Within hybrid DFT (HSE06), LaCd₃Al₂ (P6/mmm) is found to have a K_0 of 59 GPa.
Within DFT-PBEsol, HfTaSi (Ima2) is found to have a K_0 of 185 GPa.